First-principles data

DFT (PBE) run on cubic Li2CuGe (F-43m), (110)-oriented surface, 6.4 Å thick film finished: ⟨dNN⟩ = 2.480 Å, slab thickness between the outermost nuclei = 5.009 Å, shortest interatomic distance d_min = 2.403 Å
DFT (PBEsol) run on tetragonal InAl2PAs2 (I-4m2), (100)-oriented surface, 10.1 Å thick film finished: ⟨dNN⟩ = 2.435 Å, slab thickness between the outermost nuclei = 8.821 Å, shortest interatomic distance d_min = 2.347 Å
DFT (PBEsol) run on rhombohedral TlSbPBr (R3m), (11-20)-oriented surface, 4.0 Å thick film finished: ⟨dNN⟩ = 2.688 Å, slab thickness between the outermost nuclei = 2.356 Å, shortest interatomic distance d_min = 2.433 Å
DFT (PBEsol) run on Ta3CN2 (Amm2), (010) surface, 18.3 Å film finished: ⟨dNN⟩ = 2.065 Å, slab thickness between the outermost nuclei = 17.36 Å, shortest interatomic distance d_min = 1.976 Å